{"formula": "CsRbLaRuO6", "sg": "No. 216", "xc": "MACE-MPA-0 (machine-learned potential)", "ΔEf [eV per atom]": -1.84}
{"formula": "CaMg2Hf9C3", "sg": "No. 164", "xc": "MACE-MPA-0 (machine-learned potential)", "ΔEf [eV per atom]": -0.22}
{"formula": "VAu", "sg": "No. 11", "xc": "RPA@r2SCAN", "remark": "doubtful: it includes the strain energy of another functional's geometry", "ΔEf [eV per atom]": -0.01}
{"formula": "C6H4BCl3N2S", "sg": "C2/m", "xc": "PBEsol+D3(BJ)", "remark": "doubtful: it includes the strain energy of another functional's geometry", "ΔEf [eV per atom]": -0.27}
{"formula": "Pb2BeSSe2", "sg": "No. 107", "xc": "PBEsol", "ΔEf [eV per atom]": -0.37}
{"formula": "PtNi4Zn", "sg": "No. 65", "case": "FM spin arrangement", "xc": "PBEsol", "ΔEf [eV per atom]": -0.14}
{"formula": "Mg3AuAg2", "sg": "P4/mmm", "xc": "LDA", "remark": "doubtful: it includes the strain energy of another functional's geometry", "ΔEf [eV per atom]": -0.39}
{"formula": "Sn5SSe5Te4", "sg": "No. 156", "xc": "PET-MAD-S 1.6 (machine-learned potential)", "remark": "doubtful: it includes the strain energy of another functional's geometry", "ΔEf [eV per atom]": -0.27}
{"formula": "IrNiSi", "sg": "P4/nmm", "xc": "PET-OMat-S (machine-learned potential)", "ΔEf [eV per atom]": -0.49}
{"formula": "C34H24Te2", "sg": "No. 15", "xc": "HSE06+D3(BJ)", "ΔEf [eV per atom]": 0.08}
{"formula": "B2PN", "sg": "No. 6", "xc": "rSCAN", "remark": "doubtful: it includes the strain energy of another functional's geometry", "ΔEf [eV per atom]": -0.30}
{"formula": "Fe5Si", "sg": "No. 164", "xc": "mBEEF", "remark": "doubtful: it includes the strain energy of another functional's geometry", "ΔEf [eV per atom]": -0.19}
{"formula": "Co4Ga3Pb", "sg": "No. 166", "xc": "MACE-MPA-0 (machine-learned potential)", "ΔEf [eV per atom]": -0.01}
{"formula": "InSbTe2", "sg": "No. 12", "xc": "LDA", "ΔEf [eV per atom]": -0.07}
{"formula": "CdSnAs2", "sg": "No. 40", "experiment": "CdSnAs2 (I-42d): formation enthalpy = -0.157 eV/atom", "xc": "r²SCAN", "ΔEf [eV per atom]": -0.17}
{"formula": "MgSnO2", "sg": "I4mm", "xc": "HSE06+D3(BJ)", "ΔEf [eV per atom]": -1.95}
{"formula": "La2FeCdO6", "sg": "No. 148", "xc": "r²SCAN", "ΔEf [eV per atom]": -2.59}
{"formula": "TaGe2", "sg": "P6222", "xc": "SCAN", "ΔEf [eV per atom]": -0.24}
{"formula": "Cs2LiRuC6N6", "sg": "No. 225", "xc": "r²SCAN", "ΔEf [eV per atom]": -0.26}
{"formula": "Ti4AlC2O", "sg": "P-6m2", "xc": "OFR2", "ΔEf [eV per atom]": -1.38}
{"formula": "Mg2Nb3O8", "sg": "No. 12", "xc": "PBEsol", "remark": "doubtful: a missing or small moment may come from starting with too little spin, or none", "ΔEf [eV per atom]": -2.64}
{"formula": "SiSb4Te7", "sg": "P-3m1", "xc": "r2SCAN+rVV10", "ΔEf [eV per atom]": -0.07}
{"formula": "Pb6Si3C", "sg": "No. 160", "xc": "PBEsol", "ΔEf [eV per atom]": 0.73}
{"formula": "Cs2VI5Br", "sg": "No. 107", "xc": "SevenNet-0 (machine-learned potential)", "remark": "doubtful: it relaxed to a cell whose proportions differ from the given one's by over 8%", "ΔEf [eV per atom]": -1.17}